Simulation summary

Q: What does DFT-PBEsol give for Ti4Rh5Al [P4/mmm, #123]?
A: The mean density of states in a window of roughly ±0.2 eV centred on E_F is 0.933 states/eV per atom.

Q: What does DFT-PBEsol give for the (111) face of Hf3Si [Pm-3m, #221] (film thickness 4.9 Å)?
A: The mean density of states in a window of roughly ±0.2 eV centred on E_F is 1.531 states/eV per atom.

Task: estimate the DFT (LDA) result for the Au(Co) defect in TaCoNiSi3 [R3m, #160] (1 out of 4) (remark: doubtful: it includes the strain energy of another functional's geometry).
Answer: substitutional energy 2.54 eV

Q: What does DFT (r2SCAN) give for Ga3AlBAs5 [Cm]?
A: The effective mass of electrons is 0.30 mₑ.

Task: estimate the r2SCAN+D4 result for an ultrathin sheet of BiSb3SeTe5 [Cm, #8] (layer count 2) (remark: doubtful).
Answer: ionization energy 4.79 eV

Task: estimate the DFT (r2SCAN) result for the (101) face of Nb4VGa3 [I4/mcm, #140] (film thickness 8.9 Å).
Answer: WF 4.04 eV

Q: What does DFT-PBEsol give for a thin (101)-oriented layer of SrNi4Sn2 (slab thickness of about 8 Å)?
A: The WF is 3.77 eV.

Q: What does hybrid DFT (HSE06) give for the (11-20) face of RuPt2Al4 [R-3m, #166] (film thickness 10.5 Å)?
A: The theoretical E_gap is 0.00 eV.

Task: estimate the hybrid DFT (HSE06) result for the (100) face of SrAgVTe3 [P21/m, #11] (film thickness 7.6 Å).
Answer: largest on-site spin moment 2.244 μB

Q: What does optPBE-vdW give for the (010) face of BaAgSbSe3 [P21/m, #11] (film thickness 12.7 Å)?
A: The theoretical direct gap E_g,dir is 1.203 eV.

Experimentally, bulk Be2Ru (phase not stated) has a band gap of 0 eV (a metal, no gap).
Q: What does HSE03 give for the (10-10) face of Be2Ru [P63/mmc, #194] (film thickness 7.5 Å)?
A: The theoretical E_gap is 0.00 eV.

Q: What does DFT (r2SCAN) give for MgLa12Al3 [P4/mmm, #123]?
A: The unit cell dimension a is 5.025 Å and the c-axis lattice parameter is 20.06 Å.

Q: What does DFT (r2SCAN) give for ordered Ta0.5Nb0.5C [P-3m1, #164]?
A: The unit cell dimension a is 3.698 Å and the c-axis lattice parameter is 8.857 Å.

Task: estimate the DFT-PBEsol result for Sr4YTe5 [I4/m, #87].
Answer: mean density of states in a window of roughly ±0.2 eV centred on E_F 0.281 states/eV per atom

Q: What does r2SCAN+D3(BJ) give for the Ge(Sn) defect (site 2 of 2) in Sn2PtS3Se3 [P3m1, #156] (1 out of 8)?
A: The unit cell dimension a is 3.685 Å, the c-axis lattice parameter is 17.45 Å, the mean dopant–neighbour distance over the 6 closest atoms is 2.523 Å and the ΔV/V (per-atom volumes) is -1.003 %.

Q: What does DFT (r2SCAN) give for ordered Mg0.2Hg0.8S0.2Te0.8 [Cm, #8]?
A: The volume per atom is 33.2 Å^3/atom.